Calculated properties

BaSrMgAsP [Cmc2_1, orthorhombic] by r²SCAN+rVV10 → hole mass (along a) 0.58 m_e, hole mass (along c) 1.2 m_e, hole mass (along b) 1.3 m_e
Na4PtSc3O8 [C2/m, monoclinic] by r2SCAN meta-GGA → hole mass (at 16° from a) 7.0 m_e, hole mass (along b) 7.0 m_e, hole mass (at 16° from the normal to the ab plane) 19 m_e
Mg2GeSe4 [Pnma, orthorhombic] by r2SCAN meta-GGA → hole mass (along b) 0.82 m_e, hole mass (along a) 1.6 m_e, hole mass (along c) 2.1 m_e
CsNF6 [R-3m] by r2SCAN meta-GGA → hole mass (in the ab plane) 13 m_e, hole mass (along c) 6.2 m_e
La2(CN2)3 [C2/m, monoclinic] by r2SCAN meta-GGA → hole mass (along c) 1.3 m_e, hole mass (normal to the bc plane) 16 m_e, hole mass (along b) 22 m_e
KNa4Cl5 [R-3m, rhombohedral] by r2SCAN meta-GGA → hole mass (in the ab plane) 5.6 m_e, hole mass (along c) 7.7 m_e
CmNbO4 [P2/c, monoclinic] by r2SCAN meta-GGA → hole mass (at 11° from the normal to the ab plane) 6.0 m_e, hole mass (at 11° from a) 9.7 m_e, hole mass (along b) 11 m_e
NaMn(CO3)2 [P-1, triclinic] by r²SCAN+U → hole mass (at 2° from b) 16 m_e, hole mass (at 26° from a) 21 m_e
Cs3GaU3S8 [R-3m, rhombohedral] by r²SCAN+rVV10 → hole mass (in the ab plane) 1.0 m_e, hole mass (along c) 36 m_e
PrZr2F11 [Ibam, orthorhombic] by r2SCAN meta-GGA → hole mass (along b) 7.7 m_e, hole mass (along a) 12 m_e, hole mass (along c) 15 m_e
KPtIO6 [P312] by r2SCAN meta-GGA → hole mass (in the ab plane) 9.9 m_e, hole mass (along c) 22 m_e
CaF2 [P42/mnm] by r2SCAN meta-GGA → hole mass (in the ab plane) 5.4 m_e, hole mass (along c) 4.8 m_e
C10H12Br4CuN2 [C2/c] by r²SCAN+rVV10 → hole mass (along b) 1.4 m_e, hole mass (along a) 5.0 m_e, hole mass (normal to the ab plane) 20 m_e
PbCeBr6 [R-3, rhombohedral] by r²SCAN+rVV10 → hole mass (in the ab plane) 3.0 m_e, hole mass (along c) 2.2 m_e
SrCrHO2 [P4/mmm, tetragonal] by r2SCAN meta-GGA → hole mass (in the ab plane) 2.0 m_e
TlEuMo2O8 [Pbcn] by r2SCAN meta-GGA → hole mass (along a) 2.6 m_e, hole mass (along c) 4.5 m_e
KScSiSe4 [P2_1/m, monoclinic] by r²SCAN+rVV10 → hole mass (along b) 0.35 m_e, hole mass (at 16° from the normal to the ab plane) 6.5 m_e, hole mass (at 16° from a) 8.3 m_e
C2H6N4O [P21/c] by r²SCAN+rVV10 → hole mass (at 5° from c) 2.0 m_e, hole mass (along b) 6.1 m_e, hole mass (at 5° from the normal to the bc plane) 13 m_e
Ca4Ti4O11 [P1, triclinic] by r²SCAN+U → hole mass (at 12° from the normal to the bc plane) 5.2 m_e, hole mass (along b) 14 m_e, hole mass (at 12° from c) 20 m_e
SiPBr [Pmn2_1, orthorhombic] by r²SCAN+rVV10 → hole mass (along a) 0.76 m_e, hole mass (along c) 1.3 m_e, hole mass (along b) 3.5 m_e
ZnBe2F6 [C2/c, monoclinic] by r2SCAN meta-GGA → hole mass (at 2° from a) 3.7 m_e, hole mass (along b) 5.4 m_e, hole mass (at 2° from the normal to the ab plane) 32 m_e
C11H14ClN3O3S [P-1] by r²SCAN+rVV10 → hole mass (at 3° from a) 6.8 m_e, hole mass (at 13° from b) 22 m_e
RbIn2TiBr6 [P-1] by r²SCAN+U+rVV10 → hole mass (at 5° from a) 1.0 m_e, hole mass (at 18° from [1−1−1]) 2.4 m_e, hole mass (at 16° from [01−1]) 4.5 m_e
RbCuUTe3 [Cmcm, orthorhombic] by r²SCAN+rVV10 → hole mass (along c) 1.1 m_e, hole mass (along a) 29 m_e
MgInAlO4 [P4_122, tetragonal] by r2SCAN meta-GGA → hole mass (in the ab plane) 1.5 m_e, hole mass (along c) 12 m_e
CeBi2MnO6 [R3, rhombohedral] by r²SCAN+U → hole mass (in the ab plane) 4.7 m_e, hole mass (along c) 2.2 m_e
C13H9AlBCl6N [P-1] by r²SCAN+rVV10 → hole mass (at 10° from [110]) 1.6 m_e, hole mass (at 3° from [1−10]) 3.2 m_e
Cs2Bi2ZnSe5 [Pnma, orthorhombic] by r²SCAN+rVV10 → hole mass (along c) 0.80 m_e, hole mass (along b) 0.94 m_e, hole mass (along a) 18 m_e
In3SeCl7 [P3m1] by r²SCAN+rVV10 → hole mass (in the ab plane) 27 m_e, hole mass (along c) 2.3 m_e
Tl2CdGeSe4 [I-42m, tetragonal] by r²SCAN+rVV10 → hole mass (in the ab plane) 0.41 m_e, hole mass (along c) 2.9 m_e
BaZrS3 [Cc] by r²SCAN+rVV10 → hole mass (along b) 0.46 m_e, hole mass (at 13° from a) 1.0 m_e, hole mass (at 13° from the normal to the ab plane) 3.9 m_e
CePuO4 [R-3m, rhombohedral] by r2SCAN meta-GGA → hole mass (in the ab plane) 9.1 m_e, hole mass (along c) 1.6 m_e